Calculated properties

| compound | space group | method | calculated band gap E_g [eV] |
|---|---|---|---|
| TiGe2O6 | C222, No. 21 | PW91 | 3.67 |